DFT results

Calculations on Cs3Nb2S11 (P2_1/c, no. 14) with r2SCAN+rVV10 yield a calculated density of 3.34 g/cc, a formation energy with respect to competing phases of -15 meV/atom and a cohesive energy of 4.15 eV per atom.

Calculations on Y2Rh3Ge (R-3m, no. 166) with G0W0@r2SCAN yield a G0W0 electron lifetime at 2 eV of 8.9 fs, a single-shot GW inelastic MFP of excited electrons at 2 eV of 2.2 nm, a single-shot GW inelastic MFP of excited electrons at 5 eV of 0.7 nm, a quasihole lifetime at 2 eV from one-shot GW of 5.6 fs and an inelastic scattering length of holes at 2 eV in the G0W0 approximation of 1.8 nm.

With HSE06, we obtain for PbAl2O4 (Ama2) a theoretical smallest direct gap of 5.26 eV and a theoretical band gap in the presence of spin-orbit coupling of 5.00 eV.

With PBEsol, we obtain for Sr2NbO4 (I4/mmm, no. 139) (remark: the magnetic order is undecided) a net magnetic moment μ of 0.0 μ_B/atom.

Calculations on Sc3Rh4 (R-3) with r2SCAN+rVV10, from the optical spectrum yield a free-carrier plasma frequency ωp of 2.83 eV.

Calculations on the (110) surface of TcNi2 (Immm) (no spin) with r²SCAN yield a γ_surf of 2.4 J m-2.

With HSE06, we obtain for NdVO4 (I4_1/amd, no. 141) (remark: 4f levels left out) a theoretical smallest direct gap of 4.52 eV. Experimentally, it has an optical gap of 3.72 eV (zircon, single crystal, 298 K, UV-vis absorption).

Calculations on MgZn3S4 (P-43m) with derived from AMSET without the carriers' screening of phonons (r2SCAN's bands fitted to HSE06's, with spin-orbit coupling), and from the phonons' Boltzmann equation (r2SCAN+rVV10) yield a maximum n-type thermoelectric figure of merit at 900 K (κL scaled from 300 K) of 0.061.

Calculations on Ti6AlGe (P-6m2, no. 187) with r²SCAN yield a calculated density of 4.95 g/cc, a formation energy with respect to competing phases of 34 meV/atom, a cohesive energy of 4.81 eV per atom and a Fermi-level density of states of 0.61 per eV per atom.

With r²SCAN, we obtain for Cs3BP2 (C2/c, no. 15) a bulk elastic modulus of 16 GPa.

With r²SCAN, we obtain for the (1 0 0) facet of perovskite CaRuO3 a work function φ of 4.5 eV.

With the RPA on the rivals' mixture (on r2SCAN's orbitals), we obtain for MgZnS2 (P-4m2) an energy relative to the competing phase assemblage in the random-phase approximation of 36 meV/atom.